Computed values

When Tl3ErV2O8 (P-3m1) is calculated with r²SCAN, the ΔH<sub>f</sub> is -2.41 eV/atom.
When Y<sub>4</sub>ZrN<sub>5</sub> (I4/m) is calculated with PET-OMAD-S (machine-learned potential), the minimum optical phonon frequency ω<sub>min</sub> at the Γ point (imaginary modes negative) is 134.3 cm^-1.